Calculated properties

| Compound | Symmetry | Method | Result | observed |
|---|---|---|---|---|
| orthorhombic ZrRu2O7 (zirconium ruthenium oxide) | Pnna | r²SCAN+rVV10 | density 6.00 g/cm³; energy above competing phases 78 meV/atom; cohesive energy 5.75 eV/atom | - |
| trigonal Cu2Te (copper telluride) | P-3m1 | DFT (r2SCAN) | density 7.19 g/cm³; cohesive energy 3.40 eV/atom; states at Fermi level 0.128 per eV per atom | Cu2Te (phase not stated): density 7.27 g/cm³, cohesive energy 3.18 eV per atom (heats of formation) |
| Ag2Hg2GeO5 | C2 | r²SCAN+rVV10 | density 8.53 g/cm³; energy above competing phases 26 meV/atom; cohesive energy 3.39 eV/atom | - |
| monoclinic Bi2IrO5 (bismuth iridium oxide) | C2/c | r²SCAN+rVV10 | density 10.42 g/cm³; energy above competing phases 84 meV/atom; cohesive energy 4.50 eV/atom | - |